| Compound | Space group | System | Method | Remark | ZPE-uncorrected E_bind(F_i–vacancy) with attraction taken as positive [eV] | F–vacancy binding energy (relative to interstitial F, positive for attraction, with r2SCAN ZPE correction) [eV] |
|---|---|---|---|---|---|---|
| pentatitanium trisilicide | P63/mcm, no. 193 | F at a vacancy trap on the Ti sublattice, the lowest of the inequivalent Ti sites, F next to 5 Ti | r²SCAN+rVV10 on rescaled r²SCAN geometries | not checked against measurements; includes the vacancy's move to another kind of site; a site further from the vacancy may bind it more | -0.14 | -0.15 |